Calculated properties

WRu3O8 in P2/m, monoclinic, neutral vacant O site (Va_{O}) (site 2 of 4), 24-atom supercell
functional: GGA-PBE
average outward relaxation of the first-neighbor shell around the defect: -0.116 Å
maximum host-atom displacement Δr_max: 0.150 Å

InGa5N6 in P3m1, trigonal, neutral vacant N site (Va_{N}) (site 1 of 6), 36-atom supercell
functional: r2SCAN meta-GGA
average outward relaxation of the first-neighbor shell around the defect: -0.070 Å
maximum host-atom displacement Δr_max: 0.266 Å

Ba2CuO2Br in R-3m, rhombohedral, neutral vacant Ba site (Va_{Ba}), 24-atom supercell
functional: GGA-PBEsol
average outward relaxation of the first-neighbor shell around the defect: 0.402 Å
maximum host-atom displacement Δr_max: 0.402 Å

CoAl2O4 in Fd-3m, cubic, neutral vacant O site (Va_{O}), 56-atom supercell
functional: r2SCAN meta-GGA
average outward relaxation of the first-neighbor shell around the defect: -0.077 Å
maximum host-atom displacement Δr_max: 0.340 Å

Cd2SSe in P3m1, trigonal, neutral Se-on-S antisite (Se_{S}) (site 1 of 2), 32-atom supercell
functional: GGA-PBEsol
average outward relaxation of the first-neighbor shell around the defect: 0.078 Å
maximum host-atom displacement Δr_max: 0.091 Å

TaWSi2C4 in P3m1, trigonal, neutral vacant C site (Va_{C}) (next to 3 Ta and 1 W), 32-atom supercell
functional: GGA-PBE
average outward relaxation of the first-neighbor shell around the defect: -0.259 Å
maximum host-atom displacement Δr_max: 0.294 Å

Ga4Te2SeS in P3m1, trigonal, neutral S-on-Te antisite (S_{Te}) (site 2 of 2), 32-atom supercell
functional: PBE+D3(BJ)
average outward relaxation of the first-neighbor shell around the defect: -0.086 Å
maximum host-atom displacement Δr_max: 0.087 Å

Hf4C3N in R-3m, rhombohedral, neutral N-on-C antisite (N_{C}) (site 2 of 2), 32-atom supercell
functional: GGA-PBE
average outward relaxation of the first-neighbor shell around the defect: 0.010 Å
maximum host-atom displacement Δr_max: 0.020 Å

WTi2VO8 in Cmm2, neutral O vacancy (site 1 of 4), 24-atom cell
functional: GGA-PBE
average outward relaxation of the first-neighbor shell around the defect: 0.315 Å
maximum host-atom displacement Δr_max: 0.395 Å

AlBN2 in R3m, neutral N vacancy (site 1 of 4), 32-atom cell
functional: r2SCAN meta-GGA
average outward relaxation of the first-neighbor shell around the defect: -0.034 Å
maximum host-atom displacement Δr_max: 0.077 Å

MoSSe in P3m1, trigonal, neutral vacant Se site (Va_{Se}) (site 4 of 4), 36-atom supercell
functional: PBE+D3(BJ)
average outward relaxation of the first-neighbor shell around the defect: -0.028 Å
maximum host-atom displacement Δr_max: 0.030 Å

SrCaSi in Pnma, neutral Ca-on-Sr antisite, 24-atom cell
functional: r2SCAN meta-GGA
average outward relaxation of the first-neighbor shell around the defect: -0.024 Å
maximum host-atom displacement Δr_max: 0.054 Å

monoclinic HfO2 in P21/c, neutral O vacancy (4-fold site), 24-atom cell
functional: GGA-PBE
average outward relaxation of the first-neighbor shell around the defect: -0.005 Å
maximum host-atom displacement Δr_max: 0.057 Å

Ga2CS in R3m, rhombohedral, neutral vacant Ga site (Va_{Ga}) (3-fold site), 28-atom supercell
functional: GGA-PBEsol
average outward relaxation of the first-neighbor shell around the defect: 0.303 Å
maximum host-atom displacement Δr_max: 0.303 Å

Sc4GaN5 in R-3m, rhombohedral, neutral vacant Sc site (Va_{Sc}) (site 2 of 2), 40-atom supercell
functional: GGA-PBE
average outward relaxation of the first-neighbor shell around the defect: 0.114 Å
maximum host-atom displacement Δr_max: 0.122 Å

4H-SiC, neutral Si-on-C antisite (Si_{C}) (site 2 of 2), 32-atom supercell
functional: GGA-PBEsol
average outward relaxation of the first-neighbor shell around the defect: 0.219 Å
maximum host-atom displacement Δr_max: 0.320 Å